DFT results

When I replacing Se (I(Se)) in arsenic triselenide (C2/m, #12) (on the 4i site with 3 As neighbours at a mean 2.58 Å) is calculated with DD-RSH-CAM, the distance from the I atom to its nearest neighbour, As (charge +1) is 2.84 Å, the displacement of the I atom from the lattice site (charge +1) is 0.31 Å, the distance from the I atom to its nearest neighbour, As (charge -1) is 2.90 Å and the displacement of the I atom from the lattice site (charge -1) is 0.35 Å.